DFT results

[r2SCAN+rVV10 on rev-vdW-DF2 geometries] clean monoclinic WO3(001), ordered monolayer of the phosphonic acid C12H27O3P (R-PO(OH)2 → RPO3H* + H*, R = dodecyl, H* on a surface anion), surface density 1.84 molecules per nm², 1 in each cell (remark: not checked against measurements; protons moved, so the layer isn't quite the equation's product): energy change per molecule on reaction of the gas with the uncoated surface (negative if energy is released) = -2.94 eV
[rev-vdW-DF2] Co(0001) (clean surface), ordered monolayer of the thiol C11H24OS (R-SH → RS* + ½ H2, R = 11-hydroxyundecyl), surface density 5.44 molecules per nm², 2 in each cell (remark: not checked against measurements): energy change per molecule on reaction of the gas with the uncoated surface (negative if energy is released) = -2.67 eV, areal reaction energy ΔE/A (uncoated surface and gas as reference, ΔE < 0 favorable) = -14.5 eV/nm², bare-surface work function Φ0 = 5.23 eV
[BEEF-vdW on rev-vdW-DF2 geometries] OH-terminated α-quartz SiO2(0001) with 9.7 geminal OH groups per nm², ordered monolayer of the aminosilane C15H35NSi (O-H* + R-SiMe2(NMe2) → O-SiMe2R* + HNMe2, R = undecyl), surface density 2.44 molecules per nm², 2 in each cell (remark: not checked against measurements): energy change per molecule on reaction of the gas with the uncoated surface (negative if energy is released) = -1.06 eV
[rev-vdW-DF2] Cu(111) (clean surface), ordered monolayer of the amine C10H6F17N (R-NH2 → RNH2*, R = 1H,1H,2H,2H-perfluorodecyl), surface density 3.04 molecules per nm², 1 in each cell (remark: not checked against measurements): energy change per molecule on reaction of the gas with the uncoated surface (negative if energy is released) = -1.37 eV, areal reaction energy ΔE/A (uncoated surface and gas as reference, ΔE < 0 favorable) = -4.2 eV/nm², bare-surface work function Φ0 = 5.06 eV
[BEEF-vdW on rev-vdW-DF2 geometries] bare (0001)-oriented α-Al2O3 substrate, ordered monolayer of the phosphonic acid C8H19O3P (R-PO(OH)2 → RPO3H* + H*, R = octyl, H* on a surface anion), surface density 2.56 molecules per nm², 1 in each cell (remark: not checked against measurements; protons moved, so the layer isn't quite the equation's product; includes a rearrangement of the surface): energy change per molecule on reaction of the gas with the uncoated surface (negative if energy is released) = -4.48 eV
[BEEF-vdW on rev-vdW-DF2 geometries] anatase-type TiO2 with a clean exposed (101) plane, ordered monolayer of the amine C18H39N (R-NH2 → RNH2*, R = octadecyl), surface density 3.45 molecules per nm², 2 in each cell (remark: not checked against measurements): energy change per molecule on reaction of the gas with the uncoated surface (negative if energy is released) = -2.08 eV
[rev-vdW-DF2] Si(111), with one H on each top Si atom, ordered monolayer of the alkyne C20H38 (Si-H* + R-C≡CH → Si-CH=CHR*, R = octadecyl), 5.21 molecules per nm², 2 per cell (remark: not checked against measurements): energy change per molecule on reaction of the gas with the uncoated surface (negative if energy is released) = -2.74 eV, areal reaction energy ΔE/A (uncoated surface and gas as reference, ΔE < 0 favorable) = -14.3 eV/nm²
[rev-vdW-DF2] W(110) (clean surface), ordered monolayer of the thiol C12H10S (R-SH → RS* + ½ H2, R = biphenyl-4-yl), surface density 3.54 molecules per nm², 1 in each cell (remark: not checked against measurements): energy change per molecule on reaction of the gas with the uncoated surface (negative if energy is released) = -3.18 eV, areal reaction energy ΔE/A (uncoated surface and gas as reference, ΔE < 0 favorable) = -11.3 eV/nm², bare-surface work function Φ0 = 5.06 eV
[BEEF-vdW on rev-vdW-DF2 geometries] bare Mo(110), ordered monolayer of the carboxylic acid C12H24O3 (R-COOH → RCOO* + ½ H2, R = 11-hydroxyundecyl), 4.77 molecules per nm², 1 per cell (remark: not checked against measurements; a carboxylate has bent over, and binds through its carbon too): energy change per molecule on reaction of the gas with the uncoated surface (negative if energy is released) = -2.38 eV
[r2SCAN+rVV10 on rev-vdW-DF2 geometries] clean monoclinic ZrO2(-111), ordered monolayer of the carboxylic acid C5H10O2 (R-COOH → RCOO* + H*, R = butyl, H* on a surface anion), surface density 4.51 molecules per nm², 2 in each cell (remark: not checked against measurements): energy change per molecule on reaction of the gas with the uncoated surface (negative if energy is released) = -2.29 eV
[rev-vdW-DF2] bare TiN(100), ordered monolayer of the alkyne C14H26 (R-C≡CH → RCC* + ½ H2, R = dodecyl), 3.2 molecules per nm², 2 per cell (remark: not checked against measurements): energy change per molecule on reaction of the gas with the uncoated surface (negative if energy is released) = -1.30 eV, areal reaction energy ΔE/A (uncoated surface and gas as reference, ΔE < 0 favorable) = -4.2 eV/nm², bare-surface work function Φ0 = 3.18 eV
[optB88-vdW on rev-vdW-DF2 geometries] bare Ta(110), ordered monolayer of the thiol C8H18S (R-SH → RS* + ½ H2, R = octyl), 5.21 molecules per nm², 2 per cell (remark: not checked against measurements): energy change per molecule on reaction of the gas with the uncoated surface (negative if energy is released) = -3.37 eV
[optB88-vdW on rev-vdW-DF2 geometries] bare GaN(10-10), ordered monolayer of the thiol C18H38S (R-SH → RS* + H*, R = octadecyl, H* on a surface anion), 4.06 molecules per nm², 2 per cell (remark: not checked against measurements): energy change per molecule on reaction of the gas with the uncoated surface (negative if energy is released) = -4.89 eV
[rev-vdW-DF2] Au(111) (clean surface), ordered monolayer of the thiol C11H25NS (R-SH → RS* + ½ H2, R = 11-aminoundecyl), surface density 3.92 molecules per nm², 2 in each cell (remark: not checked against measurements; without the metal adatoms that real thiolates bind; without the herringbone reconstruction): energy change per molecule on reaction of the gas with the uncoated surface (negative if energy is released) = -1.52 eV, areal reaction energy ΔE/A (uncoated surface and gas as reference, ΔE < 0 favorable) = -6.0 eV/nm²
[optB88-vdW on rev-vdW-DF2 geometries] bare wurtzite ZnO(10-10), ordered monolayer of the phosphonic acid C8H19O3P (R-PO(OH)2 → RPO3H* + H*, R = octyl, H* on a surface anion), surface density 2.39 molecules per nm², 2 in each cell (remark: not checked against measurements; protons moved, so the layer isn't quite the equation's product): energy change per molecule on reaction of the gas with the uncoated surface (negative if energy is released) = -4.10 eV
[optB88-vdW on rev-vdW-DF2 geometries] clean monoclinic HfO2(001), ordered monolayer of the thiol C6H6S (R-SH → RS* + H*, R = phenyl, H* on a surface anion), surface density 2.53 molecules per nm², 2 in each cell (remark: not checked against measurements; includes a rearrangement of the surface): energy change per molecule on reaction of the gas with the uncoated surface (negative if energy is released) = -2.02 eV
[BEEF-vdW on rev-vdW-DF2 geometries] Ru(0001) (clean surface), ordered monolayer of the alkyne C8H6 (R-C≡CH → RCC* + ½ H2, R = phenyl), surface density 3.17 molecules per nm², 1 in each cell (remark: not checked against measurements): energy change per molecule on reaction of the gas with the uncoated surface (negative if energy is released) = -2.24 eV, bare-surface work function Φ0 = 5.23 eV
[optB88-vdW on rev-vdW-DF2 geometries] bare (111)-oriented Cu2O surface, ordered monolayer of the phosphonic acid C12H24F3O3P (R-PO(OH)2 → RPO3H* + H*, R = 12,12,12-trifluorododecyl, H* on a surface anion), surface density 3.23 molecules per nm², 1 in each cell (remark: not checked against measurements; a non-stoichiometric surface may be more stable; includes a rearrangement of the surface): energy change per molecule on reaction of the gas with the uncoated surface (negative if energy is released) = -3.67 eV